Relaxed structures from a DFT study of interstitial H in amorphous In-Al-Zn oxide (In:Al:Zn = 3:1:2)

They can include metastable forms and reference structures, such as a clean host or a free molecule. Learned potentials proposed many of the starting structures, and made any amorphous part.

A periodic cell (Al11HIn33O88Zn22, charge +1), relaxed in HSE06:
155
Lattice="12.4823 0 0 0 12.4823 0 0 0 12.4823" pbc="T T T"
O 0.843 0.634 0.033
O 4.763 4.551 0.049
O 1.282 9.239 0.085
O 0.12 3.1 0.178
O 2.142 5.461 0.168
Al 7.165 8.664 0.242
In 4.131 9.812 0.364
O 10.978 11.586 0.412
In 12.454 5.139 0.5
O 6.782 6.981 0.513
In 0.634 11.137 0.472
Zn 6.268 3.469 0.634
In 8.638 5.992 0.744
O 2.967 2.42 0.801
O 6.17 9.959 0.856
Al 1.243 2.011 1.014
Zn 10.296 9.814 0.985
O 3.352 11.589 1.047
Zn 9.31 3.168 1.051
O 8.67 8.755 1.125
O 12.477 7.096 1.232
In 2.086 7.537 1.153
Al 9.801 0.275 1.293
O 7.991 0.778 1.305
O 10.49 4.78 1.279
In 4.556 0.857 1.518
In 3.358 4.417 1.583
Zn 7.239 11.305 1.784
O 5.551 2.685 2.237
O 9.192 11.275 2.265
O 10.734 1.319 2.387
O 3.199 9.084 2.36
O 0.458 4.727 2.609
O 3.088 6.302 2.599
O 0.667 11.175 2.65
O 0.891 1.908 2.724
O 8.339 3.517 2.736
O 8.936 6.683 2.729
Al 9.006 8.458 2.836
O 10.774 8.736 2.805
In 11.3 6.547 2.887
O 6.04 12.392 2.912
In 11.443 3.325 2.982
In 7.402 1.676 3.133
In 2.745 11.013 3.068
O 3.443 0.52 3.287
In 12.14 0.437 3.735
O 3.172 3.743 3.674
Zn 3.861 7.847 3.673
Zn 12.104 9.811 3.688
Zn 5.15 3.589 3.907
Zn 2.383 1.906 4.111
O 10.559 4.974 4.142
In 1.798 5.351 4.114
O 8.222 9.392 4.074
In 8.328 5.077 4.165
In 9.046 11.306 4.397
O 6.02 5.142 4.517
O 0.143 6.855 4.505
O 8.666 0.821 4.586
In 4.949 0.29 4.745
O 11.123 11.285 4.698
O 11.472 2.294 4.78
O 6.199 2.114 4.865
O 5.273 8.159 5.023
O 3.383 10.854 5.109
O 2.743 7.064 5.213
O 1.117 0.686 5.309
O 0.816 9.531 5.269
Zn 7.306 8.276 5.361
O 8.301 6.643 5.545
Zn 9.742 2.086 5.617
Al 1.166 7.838 5.566
Zn 11.592 5.352 5.716
O 3.68 1.61 5.804
O 8.488 3.703 5.846
O 0.871 4.426 5.826
In 4.945 6.248 5.888
O 5.865 11.51 6.039
Al 7.096 2.718 6.249
Zn 1.832 11.505 6.181
Zn 11.738 10.346 6.349
In 0.384 2.429 6.356
In 4.771 9.78 6.374
Zn 3.961 3.246 6.688
O 8.895 11.298 6.689
O 10.715 8.86 6.918
H 9.575 11.933 6.934
O 7.045 9.252 7.048
O 3.601 5.076 7.102
O 0.664 7.242 7.146
O 7.893 1.53 7.34
O 5.867 3.29 7.349
O 10.968 1.908 7.352
In 8.414 5.728 7.36
O 10.721 5.876 7.398
Zn 1.699 5.562 7.502
In 7.053 12.115 7.547
Zn 3.372 0.863 7.623
O 6.164 6.171 7.583
Zn 8.967 9.35 7.578
O 0.243 11.465 7.57
O 2.101 2.385 7.734
Al 11.472 7.502 7.658
O 4.468 8.682 8.087
O 2.996 11.478 8.058
O 5.286 0.857 8.428
Zn 11.859 0.465 8.455
O 0.55 4.423 8.638
O 8.476 7.495 8.611
In 6.423 8.019 8.656
In 9.374 2.322 8.768
O 8.378 4.242 8.75
Al 6.157 2.375 8.867
In 4.765 5.298 8.96
Zn 1.356 10.569 8.959
Al 1.396 3.006 9.2
O 6.564 11.134 9.308
O 11.319 7.486 9.416
O 9.289 10.144 9.436
In 11.37 5.312 9.507
O 2.887 6.153 9.647
O 1.564 8.799 9.599
In 4.507 11.727 9.652
O 10.425 0.624 9.799
O 0.424 1.665 9.752
O 5.15 3.472 9.829
O 7.56 1.945 9.911
In 3.522 8.224 9.989
O 10.488 3.582 10.231
O 5.396 6.939 10.155
O 3.338 0.787 10.449
In 9.442 8.05 10.38
Al 7.803 10.53 10.351
O 2.315 3.629 10.537
Zn 8.6 4.526 10.621
O 0.294 11.261 10.573
Zn 1.55 0.319 10.716
O 4.153 10.099 10.784
In 10.595 11.242 10.779
Al 1.989 5.325 10.885
O 0.302 5.979 10.999
In 0.166 8.281 11.014
O 7.494 8.924 11
In 11.469 2.004 11.277
In 3.991 2.6 11.328
O 9.45 6.199 11.304
O 8.417 11.617 11.544
O 10.821 9.178 11.585
In 7.693 1.073 11.734
Zn 5.177 6.426 12.077
O 5.639 1.541 12.246
O 3.729 7.808 12.259
O 9.79 1.627 12.408
O 7.923 4.096 12.399

A periodic cell (Al11HIn33O88Zn22, charge +1), relaxed in r2SCAN:
155
Lattice="12.4823 0 0 0 12.4823 0 0 0 12.4823" pbc="T T T"
O 0.766 0.665 0.016
O 4.753 4.561 0.022
O 1.346 9.243 0.079
O 0.08 3.083 0.236
O 2.119 5.43 0.219
Al 7.16 8.669 0.205
In 4.101 9.821 0.328
O 10.995 11.523 0.402
O 6.77 6.985 0.469
In 0.699 11.146 0.509
Zn 6.241 3.453 0.558
In 12.428 5.125 0.577
In 8.651 6.049 0.722
O 2.992 2.421 0.817
Zn 9.304 3.155 0.932
O 6.154 9.944 0.852
Al 1.272 2.015 1.018
Zn 10.361 9.734 0.999
O 3.28 11.592 1.025
Al 9.666 0.096 1.146
O 8.697 8.688 1.069
In 2.093 7.542 1.178
O 7.954 0.773 1.273
O 10.424 4.8 1.26
O 12.468 7.125 1.252
In 4.565 0.855 1.517
H 11.464 1.363 1.577
In 3.415 4.432 1.603
Zn 7.18 11.234 1.863
O 10.782 1.139 2.228
O 5.647 2.738 2.247
O 9.13 11.2 2.227
O 3.238 9.082 2.361
O 3.079 6.308 2.63
O 0.929 1.798 2.708
O 0.268 4.729 2.722
O 8.831 6.678 2.74
O 0.677 11.133 2.673
Al 8.942 8.451 2.821
O 8.722 3.414 2.856
O 10.73 8.762 2.876
O 6.038 12.396 2.917
In 11.339 6.66 2.97
In 7.437 1.685 3.118
In 2.759 11.007 3.093
In 11.011 3.553 3.15
O 3.466 0.534 3.274
O 3.167 3.735 3.656
Zn 3.88 7.87 3.698
In 12.199 0.423 3.775
Zn 12.14 9.78 3.832
Zn 5.135 3.574 3.957
O 8.091 9.402 3.997
Zn 2.384 1.897 4.108
In 1.776 5.343 4.121
In 8.241 5.164 4.216
O 10.475 5.234 4.315
In 9.051 11.251 4.412
O 8.754 0.795 4.472
O 5.995 5.178 4.492
O 0.237 6.935 4.527
O 11.157 11.291 4.648
O 11.392 2.269 4.717
In 4.962 0.289 4.771
O 6.244 2.13 4.859
O 5.263 8.232 5.056
O 3.443 10.955 5.118
O 2.818 7.037 5.254
O 1.004 9.575 5.257
O 1.119 0.676 5.364
Zn 7.251 8.37 5.389
O 8.246 6.751 5.587
Al 1.268 7.883 5.614
O 3.674 1.667 5.745
Zn 9.713 1.922 5.727
O 0.864 4.448 5.841
Zn 11.649 5.431 5.814
O 8.465 3.767 5.87
In 4.92 6.301 5.914
Zn 1.684 11.331 6.118
O 5.918 11.568 6.101
In 0.371 2.458 6.322
Al 7.123 2.705 6.274
In 4.745 9.866 6.44
Zn 11.199 10.71 6.554
O 9.167 11.12 6.579
Zn 3.956 3.232 6.734
O 10.793 8.854 6.87
O 3.607 5.06 7.14
O 7.028 9.339 7.117
O 8.034 1.46 7.22
O 0.732 7.241 7.173
In 8.43 5.722 7.347
O 10.997 1.966 7.351
O 5.892 3.256 7.379
In 7.423 11.899 7.43
Zn 3.278 0.793 7.496
O 10.736 5.925 7.453
Zn 9.004 9.261 7.512
Zn 1.745 5.593 7.615
O 6.179 6.169 7.592
O 0.166 11.456 7.58
O 2.107 2.39 7.717
Al 11.545 7.546 7.681
O 2.978 11.41 8.008
O 4.455 8.622 8.067
Zn 11.836 0.491 8.423
O 5.091 0.91 8.425
O 0.523 4.424 8.645
O 8.495 7.509 8.592
In 6.435 8.027 8.684
In 9.357 2.311 8.772
O 8.4 4.247 8.76
Al 6.039 2.32 8.892
Zn 1.339 10.55 8.914
In 4.782 5.289 8.971
Al 1.377 3.001 9.18
O 6.671 11.299 9.307
O 11.359 7.527 9.433
O 9.32 10.147 9.427
In 11.336 5.325 9.546
O 1.571 8.794 9.58
In 4.535 11.739 9.593
O 0.441 1.629 9.727
O 2.857 6.124 9.66
O 10.421 0.616 9.79
O 7.505 1.905 9.848
O 5.123 3.47 9.873
In 3.523 8.214 9.979
O 5.396 6.931 10.165
O 10.475 3.561 10.265
In 9.461 8.068 10.363
Al 7.843 10.568 10.352
O 3.336 0.682 10.595
O 2.259 3.601 10.56
Zn 8.584 4.529 10.616
O 0.326 11.21 10.581
Zn 1.541 0.262 10.699
O 4.258 10.078 10.737
In 10.657 11.208 10.753
Al 1.967 5.303 10.925
O 0.286 5.963 11.045
In 0.196 8.27 11.032
O 7.477 8.949 10.958
In 11.496 1.978 11.256
In 3.934 2.56 11.32
O 9.475 6.188 11.26
O 10.84 9.144 11.609
O 8.475 11.602 11.611
In 7.648 1.044 11.684
Zn 5.162 6.427 12.072
O 5.629 1.558 12.244
O 3.715 7.79 12.244
O 9.787 1.577 12.378
O 7.908 4.109 12.399

A periodic cell (Al11HIn33O88Zn22, charge +1), relaxed in HSE06:
155
Lattice="12.4823 0 0 0 12.4823 0 0 0 12.4823" pbc="T T T"
O 4.751 4.588 0.048
O 0.796 0.629 0.054
O 1.281 9.238 0.088
O 0.095 3.064 0.229
O 2.108 5.434 0.206
Al 7.176 8.665 0.204
In 4.141 9.826 0.326
O 10.97 11.52 0.385
O 6.774 6.989 0.461
In 0.636 11.126 0.509
Zn 6.229 3.468 0.554
In 12.437 5.109 0.584
In 8.645 6.045 0.727
O 3.002 2.427 0.81
Zn 9.293 3.155 0.948
O 6.175 9.93 0.858
Al 1.287 2 1.02
Zn 10.332 9.734 0.98
O 8.702 8.671 1.079
O 3.397 11.593 1.053
Al 9.667 0.107 1.15
In 2.086 7.559 1.169
O 7.963 0.787 1.271
O 10.435 4.794 1.265
O 0.002 7.095 1.271
In 4.604 0.865 1.53
H 11.475 1.358 1.569
In 3.386 4.444 1.584
Zn 7.182 11.226 1.877
O 10.804 1.123 2.222
O 5.689 2.717 2.25
O 9.132 11.205 2.222
O 3.227 9.084 2.356
O 3.045 6.31 2.616
O 0.948 1.788 2.707
O 0.268 4.708 2.726
O 8.811 6.661 2.741
O 0.705 11.133 2.664
Al 8.954 8.428 2.823
O 8.743 3.398 2.879
O 10.736 8.743 2.874
O 6.062 12.397 2.938
In 11.353 6.654 2.967
In 7.454 1.671 3.132
In 2.79 11.018 3.068
In 11.009 3.564 3.161
O 3.498 0.537 3.279
O 3.177 3.749 3.632
Zn 3.856 7.861 3.692
In 12.218 0.425 3.769
Zn 12.156 9.784 3.82
Zn 5.15 3.564 3.933
O 8.115 9.392 3.993
Zn 2.406 1.897 4.098
In 1.772 5.332 4.11
In 8.248 5.148 4.229
O 10.478 5.246 4.305
In 9.075 11.242 4.4
O 8.751 0.774 4.485
O 6.001 5.161 4.502
O 0.236 6.917 4.528
O 11.17 11.294 4.633
O 11.4 2.266 4.703
In 4.969 0.292 4.781
O 6.25 2.117 4.865
O 5.251 8.201 5.054
O 3.448 10.932 5.101
O 2.808 7.012 5.252
O 0.997 9.554 5.267
O 1.121 0.68 5.358
Zn 7.25 8.348 5.364
O 8.229 6.718 5.602
Al 1.262 7.866 5.612
Zn 9.716 1.935 5.712
O 3.681 1.669 5.754
O 0.859 4.432 5.831
Zn 11.651 5.444 5.809
O 8.473 3.734 5.861
In 4.926 6.274 5.909
Zn 1.688 11.32 6.115
O 5.886 11.579 6.136
In 0.367 2.446 6.311
Al 7.13 2.684 6.279
In 4.758 9.849 6.411
Zn 11.2 10.695 6.543
O 9.156 11.107 6.559
Zn 3.987 3.223 6.758
O 10.787 8.845 6.882
O 3.617 5.054 7.148
O 7.024 9.315 7.088
O 8.029 1.445 7.239
O 0.722 7.229 7.168
O 11.002 1.978 7.348
O 5.911 3.247 7.384
In 8.421 5.733 7.369
In 7.429 11.889 7.414
Zn 3.271 0.806 7.51
O 10.736 5.921 7.457
Zn 8.997 9.261 7.516
Zn 1.737 5.566 7.567
O 6.153 6.169 7.602
O 0.143 11.466 7.576
O 2.076 2.387 7.716
Al 11.539 7.539 7.684
O 2.946 11.436 8.025
O 4.455 8.672 8.073
Zn 11.838 0.507 8.436
O 5.074 0.935 8.462
O 8.47 7.515 8.601
O 0.542 4.442 8.665
In 6.414 8.029 8.657
In 9.353 2.319 8.763
O 8.415 4.255 8.757
Al 6.044 2.333 8.906
Zn 1.311 10.562 8.918
In 4.758 5.31 8.992
Al 1.376 3.006 9.185
O 6.664 11.292 9.279
O 11.346 7.514 9.434
O 9.312 10.157 9.422
In 11.352 5.327 9.536
O 1.563 8.808 9.598
In 4.522 11.74 9.583
O 2.863 6.145 9.685
O 10.415 0.639 9.793
O 0.434 1.65 9.752
O 7.512 1.935 9.866
O 5.119 3.49 9.874
In 3.514 8.238 9.976
O 5.382 6.962 10.156
O 10.478 3.58 10.252
Al 7.832 10.575 10.337
In 9.449 8.071 10.36
O 3.332 0.678 10.6
O 2.276 3.607 10.55
Zn 8.594 4.54 10.621
O 0.295 11.236 10.573
Zn 1.529 0.28 10.725
O 4.252 10.093 10.738
In 10.636 11.224 10.74
Al 1.955 5.306 10.915
In 0.178 8.27 11.02
O 7.493 8.963 10.967
O 0.272 5.963 11.052
In 11.477 2.008 11.25
In 3.936 2.546 11.309
O 9.445 6.21 11.275
O 10.829 9.152 11.585
O 8.456 11.622 11.582
In 7.65 1.054 11.687
Zn 5.153 6.453 12.072
O 5.637 1.575 12.244
O 3.701 7.821 12.247
O 9.796 1.584 12.383
O 7.912 4.115 12.413

A periodic cell (Al11HIn33O88Zn22, charge -1), relaxed in r2SCAN:
155
Lattice="12.4823 0 0 0 12.4823 0 0 0 12.4823" pbc="T T T"
O 0.82 0.67 0.024
O 4.756 4.612 0.045
O 1.352 9.244 0.062
O 0.099 3.13 0.19
O 2.139 5.465 0.205
Al 7.204 8.672 0.223
In 4.142 9.825 0.31
O 11.017 11.588 0.436
In 12.438 5.166 0.522
O 6.812 6.987 0.483
In 0.677 11.147 0.475
Zn 6.274 3.533 0.65
In 8.687 6.022 0.729
O 2.936 2.47 0.828
O 6.181 9.915 0.896
Al 1.218 2.043 1.025
Zn 9.28 3.147 1.002
Zn 10.339 9.824 1.013
O 3.336 11.611 0.994
O 8.729 8.717 1.092
In 2.104 7.543 1.159
Al 9.772 0.26 1.26
O 7.941 0.738 1.287
O 10.468 4.768 1.277
O 12.469 7.136 1.251
In 4.535 0.924 1.509
In 3.416 4.434 1.637
Zn 7.21 11.281 1.833
O 5.517 2.797 2.285
O 3.23 9.086 2.327
O 9.179 11.256 2.25
O 10.693 1.317 2.367
O 3.101 6.322 2.633
O 0.672 11.157 2.639
O 0.863 1.946 2.734
O 8.383 3.505 2.74
O 0.392 4.765 2.652
O 8.931 6.679 2.738
Al 9 8.454 2.833
In 11.317 6.578 2.942
O 10.773 8.755 2.876
O 6 12.411 2.896
In 11.349 3.338 2.994
In 2.753 11.03 3.023
In 7.378 1.688 3.124
O 3.409 0.579 3.241
In 12.129 0.438 3.692
O 3.147 3.742 3.724
Zn 3.878 7.905 3.692
Zn 12.141 9.789 3.817
Zn 5.121 3.607 4.01
O 8.124 9.391 3.998
Zn 2.358 1.906 4.148
In 1.788 5.356 4.138
O 10.53 5.003 4.186
In 8.284 5.093 4.174
In 9.056 11.278 4.409
O 5.982 5.205 4.524
O 0.175 6.887 4.546
O 8.631 0.811 4.577
O 11.159 11.293 4.643
In 4.91 0.259 4.746
O 11.431 2.282 4.791
O 6.184 2.113 4.872
O 3.465 10.931 4.993
O 5.228 8.248 5.065
O 2.779 7.045 5.242
O 0.993 9.564 5.241
O 1.098 0.643 5.286
Zn 7.231 8.322 5.34
O 8.284 6.697 5.536
Al 1.218 7.87 5.601
Zn 9.727 1.99 5.686
O 3.655 1.58 5.819
O 0.867 4.404 5.845
Zn 11.588 5.301 5.75
O 8.451 3.71 5.867
In 4.885 6.321 5.919
Zn 1.702 11.354 6.075
O 5.873 11.541 6.087
Al 7.101 2.651 6.274
In 0.391 2.386 6.356
In 4.621 9.917 6.495
Zn 11.206 10.702 6.55
O 9.178 11.11 6.563
Zn 3.933 3.181 6.756
O 10.802 8.826 6.824
O 3.593 5.032 7.131
O 7.07 9.271 7.051
O 0.732 7.224 7.169
O 7.956 1.447 7.304
In 8.409 5.692 7.326
O 10.97 1.967 7.377
O 5.871 3.224 7.373
O 10.739 5.879 7.402
In 7.411 11.873 7.364
Zn 1.706 5.534 7.527
Zn 9.016 9.236 7.481
Zn 3.39 0.699 7.637
O 6.182 6.151 7.57
Al 11.532 7.506 7.636
O 0.124 11.475 7.6
O 2.93 11.289 7.747
O 2.116 2.316 7.764
O 4.444 8.526 8.01
Zn 11.825 0.5 8.453
O 5.186 0.85 8.526
O 0.527 4.399 8.633
O 8.504 7.462 8.588
In 6.45 8.03 8.637
In 9.342 2.281 8.804
O 8.386 4.23 8.76
Al 6.093 2.328 8.903
Zn 1.39 10.571 8.865
In 4.782 5.307 8.959
Al 1.381 2.985 9.202
O 6.742 11.085 9.162
O 11.36 7.502 9.394
O 9.396 10.073 9.389
In 11.343 5.309 9.527
O 1.568 8.807 9.539
O 2.892 6.154 9.666
O 10.423 0.621 9.812
O 0.424 1.643 9.775
O 5.135 3.49 9.847
O 7.515 1.926 9.931
In 3.528 8.237 9.945
In 4.892 11.904 10.047
O 5.43 6.953 10.149
O 10.478 3.563 10.264
Al 7.912 10.514 10.294
In 9.488 8.045 10.355
O 3.337 0.793 10.536
O 2.271 3.646 10.546
Zn 8.591 4.502 10.624
O 0.351 11.22 10.584
Zn 1.569 0.277 10.705
O 4.139 10.114 10.709
In 10.659 11.22 10.772
Al 1.989 5.344 10.915
O 0.306 5.993 11.007
In 0.203 8.306 10.994
O 7.522 8.931 10.976
In 11.463 1.974 11.309
In 3.945 2.667 11.35
O 9.524 6.175 11.264
O 8.582 11.552 11.514
H 6.034 12.023 11.51
O 10.86 9.16 11.618
In 7.529 0.9 11.712
Zn 5.196 6.455 12.062
O 3.742 7.806 12.23
O 5.611 1.771 12.327
O 9.744 1.605 12.395
O 7.921 4.156 12.404

A periodic cell (Al11HIn33O88Zn22, charge -1), relaxed in HSE06:
155
Lattice="12.4823 0 0 0 12.4823 0 0 0 12.4823" pbc="T T T"
O 0.867 0.631 0.071
O 4.751 4.63 0.07
O 1.293 9.236 0.067
O 0.116 3.113 0.174
O 2.129 5.475 0.189
Al 7.221 8.667 0.226
In 4.184 9.825 0.314
O 11.003 11.59 0.424
In 12.448 5.15 0.528
O 6.815 6.992 0.482
In 0.626 11.128 0.472
Zn 6.263 3.538 0.639
In 8.684 6.025 0.733
O 2.945 2.484 0.827
O 6.204 9.905 0.901
Al 1.232 2.033 1.028
Zn 9.27 3.157 1.018
Zn 10.309 9.83 0.997
O 3.445 11.61 1.015
O 8.736 8.7 1.103
In 2.097 7.56 1.152
Al 9.774 0.272 1.258
O 7.947 0.747 1.28
O 10.482 4.766 1.276
O 0.001 7.103 1.274
In 4.574 0.93 1.516
In 3.381 4.453 1.616
Zn 7.215 11.284 1.835
O 9.183 11.262 2.244
O 5.572 2.76 2.283
O 3.222 9.088 2.319
O 10.707 1.316 2.365
O 3.069 6.328 2.619
O 0.694 11.157 2.628
O 0.871 1.938 2.733
O 0.396 4.734 2.651
O 8.933 6.664 2.739
O 8.406 3.488 2.771
Al 9.013 8.437 2.838
In 11.315 6.562 2.937
O 10.779 8.736 2.876
O 6.024 12.409 2.916
In 11.35 3.333 3.003
In 2.777 11.045 2.989
In 7.394 1.677 3.135
O 3.438 0.584 3.236
In 12.14 0.439 3.682
O 3.16 3.755 3.693
Zn 3.851 7.907 3.698
Zn 12.153 9.789 3.801
Zn 5.138 3.591 3.982
O 8.144 9.38 3.999
Zn 2.376 1.905 4.13
In 1.784 5.344 4.123
O 10.534 4.997 4.18
In 8.293 5.075 4.188
In 9.077 11.269 4.393
O 5.979 5.19 4.521
O 0.164 6.86 4.546
O 8.639 0.789 4.573
O 11.171 11.294 4.626
In 4.916 0.257 4.748
O 11.434 2.272 4.785
O 6.189 2.097 4.878
O 3.465 10.92 4.958
O 5.203 8.23 5.087
O 2.762 7.015 5.237
O 0.989 9.537 5.236
O 1.097 0.647 5.272
Zn 7.216 8.323 5.334
O 8.254 6.67 5.547
Al 1.205 7.847 5.592
Zn 9.726 1.99 5.676
Zn 11.595 5.308 5.743
O 3.659 1.578 5.82
O 0.868 4.382 5.83
O 8.449 3.684 5.867
In 4.893 6.292 5.909
Zn 1.688 11.347 6.046
O 5.82 11.554 6.139
In 0.387 2.37 6.345
Al 7.104 2.625 6.281
In 4.571 9.928 6.495
Zn 11.193 10.698 6.542
O 9.168 11.101 6.539
Zn 3.948 3.165 6.783
O 10.801 8.82 6.835
O 3.602 5.026 7.138
O 7.084 9.271 7.051
O 0.723 7.213 7.162
O 7.957 1.419 7.309
In 8.395 5.699 7.341
O 10.978 1.98 7.38
O 5.881 3.204 7.38
O 10.74 5.875 7.403
In 7.411 11.844 7.351
Zn 1.702 5.513 7.482
Zn 9.019 9.233 7.491
Zn 3.395 0.68 7.631
O 6.157 6.154 7.577
Al 11.527 7.498 7.635
O 0.09 11.488 7.6
O 2.893 11.278 7.703
O 2.09 2.298 7.763
O 4.446 8.576 8.032
Zn 11.824 0.52 8.472
O 5.157 0.869 8.571
O 0.55 4.412 8.643
O 8.484 7.459 8.6
In 6.435 8.032 8.613
In 9.329 2.289 8.789
O 8.39 4.236 8.755
Zn 1.354 10.573 8.847
Al 6.084 2.337 8.921
In 4.761 5.33 8.976
Al 1.385 2.986 9.203
O 6.753 11.115 9.169
O 11.35 7.49 9.392
O 9.395 10.082 9.39
In 11.364 5.31 9.508
O 1.565 8.823 9.559
O 2.9 6.181 9.692
O 10.414 0.649 9.819
O 0.419 1.664 9.803
O 5.129 3.514 9.85
O 7.515 1.945 9.938
In 3.526 8.266 9.953
O 5.424 6.98 10.142
In 4.912 11.927 10.093
O 10.478 3.589 10.243
Al 7.915 10.524 10.294
In 9.48 8.051 10.352
O 2.288 3.657 10.533
O 3.337 0.79 10.565
Zn 8.6 4.523 10.625
O 0.328 11.245 10.574
Zn 1.559 0.298 10.738
O 4.15 10.132 10.722
In 10.65 11.236 10.76
Al 1.978 5.349 10.903
O 0.293 5.992 11.011
In 0.188 8.304 10.981
O 7.543 8.948 10.989
In 11.439 2.015 11.296
In 3.944 2.663 11.347
O 9.494 6.202 11.28
O 8.588 11.572 11.501
H 6.06 12.015 11.535
O 10.855 9.169 11.596
In 7.545 0.914 11.709
Zn 5.19 6.475 12.063
O 3.732 7.832 12.234
O 5.613 1.773 12.312
O 9.752 1.62 12.401
O 7.924 4.167 12.416

A periodic cell (Al11HIn33O88Zn22, charge -1), relaxed in r2SCAN:
155
Lattice="12.4823 0 0 0 12.4823 0 0 0 12.4823" pbc="T T T"
O 0.688 0.626 0.005
O 7.91 4.138 0.047
O 2.071 5.39 0.038
O 1.271 9.133 0.03
O 4.908 4.495 0.093
O 0.103 3.109 0.223
Al 7.167 8.736 0.238
In 4.112 9.709 0.347
O 10.991 11.49 0.423
O 6.829 7.039 0.463
In 0.688 11.073 0.495
O 2.929 2.368 0.595
In 12.465 5.141 0.607
In 8.704 6.065 0.68
In 4.066 0.601 0.901
Zn 9.407 3.18 0.894
O 6.138 10.025 0.883
O 2.938 11.336 0.927
Al 1.216 1.979 0.979
Zn 10.419 9.711 1.007
O 10.474 4.84 1.222
In 2.076 7.496 1.162
O 8.649 8.861 1.151
Al 9.848 0.162 1.34
Zn 6.385 3.877 1.253
O 7.986 0.595 1.361
In 3.287 4.386 1.383
O 0.025 7.086 1.37
Zn 7.303 11.21 1.926
H 6.085 2.406 1.984
O 10.832 1.204 2.386
O 3.275 9.024 2.368
O 9.284 11.241 2.407
O 3.074 6.232 2.574
O 1.131 1.625 2.666
O 0.471 4.615 2.749
O 9.067 6.741 2.685
O 0.667 11.053 2.684
O 8.972 3.21 2.828
O 10.794 8.798 2.816
O 6.603 4.878 2.928
Al 9.022 8.522 2.862
O 3.863 0.306 2.999
In 11.238 3.33 3.006
In 11.318 6.597 2.994
In 2.727 10.903 3.136
In 7.606 1.634 3.164
O 3.33 3.46 3.24
O 6.802 12.044 3.647
In 12.218 0.363 3.698
Zn 3.871 7.73 3.679
Zn 5.234 3.907 3.849
Zn 2.629 1.705 3.921
Zn 12.019 9.829 3.882
In 8.406 5.024 4.005
O 8.178 9.334 4.129
O 10.554 4.995 4.22
In 2.132 5.11 4.196
In 8.858 11.417 4.497
O 6.201 2.279 4.634
In 5.113 0.302 4.726
O 12.407 6.97 4.693
O 11.044 11.366 4.71
O 11.591 2.256 4.757
O 8.523 1.104 5.084
O 4.236 4.969 5.085
O 5.17 8.201 5.067
O 3.451 10.954 5.109
O 1.242 0.554 5.223
O 2.613 7.15 5.209
Zn 7.152 8.211 5.3
O 0.897 9.613 5.302
O 8.036 6.522 5.451
Al 1.07 7.896 5.624
O 3.736 1.696 5.659
Zn 9.947 2.238 5.738
Zn 11.665 5.359 5.743
O 8.498 3.715 5.871
O 0.948 4.428 5.888
Al 7.264 2.438 6.104
Zn 1.683 11.33 6.126
In 0.569 2.338 6.232
Zn 4.22 3.485 6.427
In 4.408 6.611 6.36
In 4.746 9.894 6.434
Zn 11.193 10.678 6.54
O 5.605 11.818 6.502
O 9.079 11.094 6.609
O 10.741 8.827 6.853
O 6.887 9.319 7.055
O 5.998 3.162 7.177
In 8.274 5.581 7.249
O 0.678 7.246 7.23
O 11.072 2.044 7.408
O 10.731 5.821 7.421
Zn 8.934 9.225 7.441
Zn 3.491 0.907 7.45
O 3.412 4.993 7.517
In 7.394 11.85 7.49
O 7.728 1.464 7.636
Zn 1.568 5.543 7.623
O 6.062 6.1 7.626
Al 11.453 7.468 7.638
O 0.154 11.481 7.566
O 2.02 2.261 7.716
O 4.31 8.403 7.886
O 3 11.524 8.107
Zn 11.912 0.537 8.446
O 8.438 7.485 8.465
In 6.387 7.953 8.629
O 4.956 1.191 8.824
In 9.44 2.28 8.846
Al 6.322 2.368 8.768
O 8.529 4.255 8.765
Zn 1.332 10.614 8.917
O 0.641 4.522 9.077
Al 1.465 2.956 9.199
In 4.661 5.29 9.15
O 6.578 11.282 9.331
O 11.263 7.513 9.386
O 9.24 10.12 9.372
O 1.551 8.852 9.545
In 11.113 5.31 9.643
In 4.506 11.809 9.694
O 10.482 0.576 9.799
O 0.501 1.634 9.813
O 2.807 6.248 9.813
O 5.551 3.621 9.875
In 3.474 8.225 10.003
O 7.656 2.116 10.095
O 5.378 7.004 10.198
In 9.377 8.043 10.292
Al 7.789 10.552 10.33
O 10.472 3.473 10.367
O 2.569 3.585 10.41
Zn 8.294 4.303 10.649
O 0.293 11.2 10.588
Zn 1.553 0.246 10.742
Al 1.751 5.216 10.716
O 4.275 10.04 10.745
In 10.591 11.181 10.775
In 0.141 8.251 10.943
O 3.377 0.536 11.03
O 7.456 8.95 10.979
In 4.267 2.573 11.144
O 0.123 6.024 11.095
O 9.37 6.125 11.128
In 11.509 1.895 11.341
O 8.463 11.588 11.531
O 10.771 9.111 11.574
In 7.679 1.026 11.818
Zn 5.218 6.397 12.113
O 5.614 1.271 12.196
O 3.75 7.728 12.304
O 9.794 1.525 12.461
